Computed values

Crystal; Symmetry; System; Method; Result
InGe2Te3(1 0 1) surface; Immm; -; r2SCAN+rVV10; E_surf 0.42 J/m2
La2Pd4GaGe3; P4mm; -; r²SCAN; computed band gap 0.00 eV
Cu4Sc3Si4; Immm; -; r²SCAN; "calculated density 5.08 g/cm^3; formation energy ΔEcp relative to the most competing phases -34 meV/atom; cohesive energy 4.86 eV/atom; DOS(EF) 0.20 per eV per atom"
Ti4WC5; I4/m; spin-orbit: if heavy; Eliashberg theory (on r2SCAN's linear response, with PBEsol's spin-orbit correction); "coherence length ξ of the defect-free superconductor from r2SCAN, with any correction for spin-orbit interaction 175 nm; r2SCAN pairing gap variation over the Fermi surface, with spin-orbit correction if any 44 %; product λ⟨ω²⟩ of EPC constant and mean square phonon frequency in r2SCAN, with any SOC correction 1219 meV²"